r2SCAN+rVV10 gives wurtzite GaN doped with Hf (18.8% of cation sites), charge-compensated by cation vacancies (6.25% of cation sites) (zero pressure, one Ga<sub>36</sub>Hf<sub>9</sub>N<sub>48</sub> SQS, single-domain state) a clamped-ion elastic stiffness C33 of 405 GPa. LDA on rescaled PBEsol geometries predicts that the (0 1 -1 12) surface of Ru (P63/mmc) (unreconstructed, vicinal to (0001)) (remark: not checked against measurements) has a surface formation energy of 3.43 J/m2. optB88-vdW//rev-vdW-DF2 gives CH<sub>3</sub>C(CH<sub>2</sub>)(CH<sub>3</sub>)N on Mo(110) with 7.1 preadsorbed Cl atoms per nm² (cell cross-section 1.12 nm^2) (remark: the same calculation in rev-vdW-DF2 missed its lab check on clean surfaces; the layer rearranges into a higher form than its reference, and a lower one may exist) a ΔE<sub>f</sub> (vs. CH<sub>4</sub>(g), NH<sub>3</sub>(g), H<sub>2</sub>(g)) of 2.72 eV and a change in E<sub>ads</sub> with respect to the pristine surface (positive = less strongly bound) of 1.62 eV. r2SCAN+rVV10 predicts that Ca-substituted polar orthorhombic HfO<sub>2</sub> with Ca on 9.38% of cation sites and 4.69% of the O sites vacant to compensate it (fully relaxed, one Hf<sub>29</sub>Ca<sub>3</sub>O<sub>61</sub> special quasirandom structure (SQS), single-domain, x_1 along the long axis and x_3 along P, with P referenced to fluorite) (remark: not checked against measurements; the polar phase is strongly distorted; a more distorted form of the stress-free polar phase is lower) has an elastic constant C<sub>11</sub> of 308 GPa, an elastic constant C<sub>22</sub> of 392 GPa, an elastic constant C<sub>33</sub> of 398 GPa, an elastic constant C<sub>23</sub> of 135 GPa, an elastic constant C<sub>13</sub> of 109 GPa and an elastic constant C<sub>12</sub> of 134 GPa. ωB97X-D3(BJ) predicts that gaseous AlH(N(CH3)2)(CH3) has an electric dipole magnitude of 0.88 D. r2SCAN-D4//ωB97X-D3(BJ) predicts that the gas-phase dissociative electron attachment e⁻ + AlMeF2 → AlMeF + F⁻ (remark: not checked against measurements) has a reaction threshold energy from thermochemistry at 0 K of 3.38 eV. r2SCAN (VASP) gives substitutional Au on the Al site at the (111) intrinsic stacking fault in Al (Fm-3m, no. 225) (remark: this method missed its lab check) a change in fault energy per 1% of sites, estimated for a dilute random solid solution of 3.0 mJ/m². LDA on r2SCAN+rVV10 geometries predicts that an m-HfO<sub>2</sub> (100) slab in vacuum (P21/c, 6 cation layers) (with 1 adsorbed HCl per face in a 27 Å² surface unit cell) (remark: not checked against measurements) has a surface formation energy (mean of both faces, relative to the crystal and free HCl at 0 K) of 0.69 J/m2, a formation energy relative to monoclinic P21/c bulk and gas-phase HCl at 0 K of 194.3 meV per cation and a ΔE<sub>ads</sub> per HCl vs. the bare slab (exothermic if negative) of -2.290 eV. scalar-relativistic CCSD(T) gives the isolated neutral Se–Zr diatomic system (head-on impact, CM-frame energies, lowest electronic state obtained) (remark: not checked against measurements) an apsis of the collision at 1 eV of 1.792 Å, an apsis of the collision at 3 eV of 1.737 Å, an apsis of the collision at 10 eV of 1.608 Å, an apsis of the collision at 30 eV of 1.412 Å, an apsis of the collision at 300 eV of 0.865 Å and an apsis of the collision at 1000 eV of 0.623 Å. B3LYP-D4/C-PCM predicts that the first intermediate in the aqueous cleavage of the Ge-O bond of Ge(OH)3-OSiH3 (a cluster model of SiGe's oxide) by water (3 further explicit waters, in pure water, associative path; at this point: adduct) has a length of the Ge–O bond to the leaving group of 1.833 Å. PBEsol + non-self-consistent spin-orbit coupling on rescaled r2SCAN geometries predicts that Ta (Im-3m, no. 229) has a bulk density of states at the Fermi energy of 1.30 states/(eV atom). LDA gives perovskite SrTiO3 with 1 La for Sr and 1 Al for Ti in 4 formula units (lowest arrangement found, (110) film at -2% biaxial strain, space group Pm, pseudocubic axes a ≤ b) (remark: not checked against measurements; for one orientation of the dopants) a unit-cell edge length a of 3.821 Å, a b-axis lattice constant of 3.821 Å, a c-axis length of 3.749 Å, a volume per f.u. of 54.68 Å^3, an average inter-octahedral bond angle at the shared anions of 167.6 deg and a largest departure of a unit-cell angle from 90° of 2.1 deg. rev-vdW-DF2 gives Sb_3/α-cristobalite SiO<sub>2</sub>(101) with 4.9 single Si–OH groups per nm² (unreacted with the surface) (remark: the same calculation in r2SCAN+rVV10 missed its lab check; the flat form isn't level) an energy of the heaped or upright form less the flat-lying form of 0.08 eV. ωB97M-V/SMD//B3LYP-D4 predicts that the aqueous cleavage of the Si-Si bond of Si(OSiH3)(SiH3)(OH)-SiH3 (a cluster model of silicon with oxygen) by water (associative pathway in pure water, 3 extra explicit H2O) (remark: this method missed its lab check) has a gas-phase electronic energy component of the Gibbs free energy of activation at 25 °C of 89.9 kJ/mol, an implicit solvation contribution to the free energy barrier at 25 °C of -50.7 kJ/mol, a vibrational zero-point term in the activation Gibbs energy at T = 25 °C of 2.0 kJ/mol, a thermal enthalpy component of the free energy barrier at 25 °C of -3.3 kJ/mol and an entropic component of the activation free energy (−TΔS, 25 °C) of 49.8 kJ/mol. binary-encounter-Bethe (BEB) theory on Hartree-Fock orbitals with an ωB97M-V threshold gives gaseous GeMe3(SiH3) (name: trimethyl(silyl)germane) (remark: not checked against measurements) a k<sub>iz</sub> (Maxwellian, T<sub>e</sub> = 2 eV) of 4.2e-16 m³/s, a k<sub>iz</sub> (Maxwellian, T<sub>e</sub> = 3 eV) of 3.5e-15 m³/s, a k<sub>iz</sub> (Maxwellian, T<sub>e</sub> = 5 eV) of 2.3e-14 m³/s and a k<sub>iz</sub> (Maxwellian, T<sub>e</sub> = 10 eV) of 1.2e-13 m³/s. r2SCAN + harmonic transition-state theory gives a Ge3≡Ge• dangling bond near the HfO<sub>2</sub>/Ge(001) interface (0.7 Å into the Ge from interface 2, the lower (001) face of Ge against HfO2, total charge +1, reaction: Ge-H + H in a bond of the channel → bare Ge + H2) (remark: one path at one site in one model; an end point may not be fully relaxed; may include a change elsewhere in the stack; more than one step, with one saddle converged; the reactants have a lower arrangement; only H's modes are counted; no tunnelling; not checked against measurements) a hydrogen/deuterium rate ratio of the forward reaction at 125 °C of 2.3 and a hydrogen/deuterium rate ratio of the forward reaction at 400 °C of 1.8.